{"formula": "ferroelectric orthorhombic hafnium oxide", "case": "scandium–silicon defect pair (Sc(Hf)–Si(Hf)), charge 0, spin 1/2, about C1 symmetry, nucleus: O with 3 Hf at 2.01 to 2.22 Å, 2.77 Å from the atom with the most spin", "xc": "DD-PBE0 on HSE06 geometries", "remark": "a lower, rearranged state exists; the electron may be partly the host's own", "isotropic hyperfine interaction with the oxygen-17 nucleus [MHz]": -6.47, "uniaxial hyperfine constant b of the oxygen-17 nucleus (A∥ = a + 2b) [MHz]": -5.83, "¹⁷O CQ [MHz]": 1.78, "N↑ − N↓ in the atom's Voronoi cell [electrons]": 0.032}
{"formula": "anatase (titanium dioxide)", "case": "fluorine–magnesium defect pair (F(O)–Mg(Ti)), charge 0, spin 1/2, about C2v symmetry, nucleus: O with 2 Ti at 2.07 Å and 1 Mg at 2.17 Å, with the most spin", "xc": "PBEsol on HSE06 geometries", "remark": "this charge is never the stable one", "isotropic hyperfine interaction with the oxygen-17 nucleus [MHz]": -26.6, "uniaxial hyperfine constant b of the oxygen-17 nucleus (A∥ = a + 2b) [MHz]": -103, "¹⁷O CQ [MHz]": -11.1, "N↑ − N↓ in the atom's Voronoi cell [electrons]": 0.713}
{"formula": "ordered Hf0.5Zr0.5O2", "sg": "Pc", "case": "gallium–hydrogen defect pair (Ga(Hf)–H(i)), polar orthorhombic phase, Hf and Zr in alternate (001) planes, charge +1, spin 1/2, about C1 symmetry, nucleus: O with 2 Hf at 2.05 to 2.12 Å and 1 Zr at 2.16 Å, 4.86 Å from the atom with the most spin", "xc": "r2SCAN on HSE06 geometries", "remark": "a lower, rearranged state exists; in a test radical the isotropic part was over 25% off the all-electron value", "isotropic hyperfine interaction with the oxygen-17 nucleus [MHz]": -5.91, "uniaxial hyperfine constant b of the oxygen-17 nucleus (A∥ = a + 2b) [MHz]": -5.66}
{"formula": "α-alumina", "sg": "R-3c", "case": "gallium–hafnium defect pair (Ga(Al)–Hf(Al)), charge 0, spin 1/2, about C3 symmetry, nucleus: O with 2 Al at 1.80 Å and 1 Hf at 2.04 Å, 2.42 Å from the atom with the most spin, mean of 3 alike", "xc": "DD-PBE0 on HSE06 geometries", "remark": "this charge is never the stable one", "isotropic hyperfine interaction with the oxygen-17 nucleus [MHz]": -58.1, "uniaxial hyperfine constant b of the oxygen-17 nucleus (A∥ = a + 2b) [MHz]": -15.0, "¹⁷O CQ [MHz]": -3.00, "N↑ − N↓ in the atom's Voronoi cell [electrons]": 0.102}
{"formula": "rock-salt magnesium oxide", "case": "nitrogen–hydrogen defect pair (N(O)–H(i)), charge -1, spin 1/2, about Cs symmetry, nucleus: O with 1 H at 1.91 Å and 6 Mg at 2.02 to 2.26 Å, 1.91 Å from the atom with the most spin, mean of 2 alike", "xc": "DFT-HSE06", "remark": "this charge is never the stable one", "isotropic hyperfine interaction with the oxygen-17 nucleus [MHz]": -92.2, "uniaxial hyperfine constant b of the oxygen-17 nucleus (A∥ = a + 2b) [MHz]": -20.7, "N↑ − N↓ in the atom's Voronoi cell [electrons]": 0.123, "net s-electron spin within the atom's projector augmented-wave sphere [electrons]": 0.011, "p-orbital spin population in the atom's PAW sphere [electrons]": 0.102}
{"formula": "monoclinic ZrO2", "sg": "P21/c", "case": "Rh on Zr's site, charge -2, spin 1/2, about C1 symmetry, nucleus: O with 2 Zr at 1.98 to 2.00 Å and 1 Rh at 2.19 Å, 2.19 Å from the atom with the most spin", "xc": "r2SCAN on HSE06 geometries", "remark": "this charge is never the stable one; in a test radical the isotropic part was over 25% off the all-electron value", "isotropic hyperfine interaction with the oxygen-17 nucleus [MHz]": -61.6, "uniaxial hyperfine constant b of the oxygen-17 nucleus (A∥ = a + 2b) [MHz]": -14.6}
{"formula": "quartz (silica)", "sg": "P3_221", "case": "iridium interstitial (Ir(i)), charge +2, spin 1/2, about C1 symmetry, nucleus: O with 2 Si at 1.68 Å and 1 Ir at 2.01 Å, 2.01 Å from the atom with the most spin", "xc": "r2SCAN on HSE06 geometries", "remark": "in a test radical the isotropic part was over 25% off the all-electron value", "isotropic hyperfine interaction with the oxygen-17 nucleus [MHz]": -3.80, "uniaxial hyperfine constant b of the oxygen-17 nucleus (A∥ = a + 2b) [MHz]": -2.85}
{"formula": "cubic Y2O3", "sg": "Ia-3", "case": "F on O's site next to interstitial H, charge -1, spin 1/2, about C1 symmetry, nucleus: O with 4 Y at 2.22 to 2.30 Å, 4.05 Å from the atom with the most spin", "xc": "DD-PBE0 on HSE06 geometries", "isotropic hyperfine interaction with the oxygen-17 nucleus [MHz]": -15.3, "uniaxial hyperfine constant b of the oxygen-17 nucleus (A∥ = a + 2b) [MHz]": -3.57, "N↑ − N↓ in the atom's Voronoi cell [electrons]": 0.065}
{"formula": "α-quartz germanium dioxide", "sg": "P3_121", "case": "fluorine–vacancy defect pair (F(O)–Va(O)), charge 0, spin 1/2, about C1 symmetry, nucleus: O with 2 Ge at 1.76 to 1.77 Å, 4.38 Å from the atom with the most spin", "xc": "r2SCAN on HSE06 geometries", "remark": "this charge is never the stable one; in a test radical the isotropic part was over 25% off the all-electron value", "isotropic hyperfine interaction with the oxygen-17 nucleus [MHz]": -73.6, "uniaxial hyperfine constant b of the oxygen-17 nucleus (A∥ = a + 2b) [MHz]": -4.62}